rubidium lead oxide Rb2Pb2O3 (R32) by QSGW with the vertex -> band gap by QSGW with the vertex 3.42 eV, least direct gap by QSGW with the vertex 3.45 eV
Tl3AsS3 (R3c) by r2SCAN+rVV10 -> formation energy -0.37 eV per atom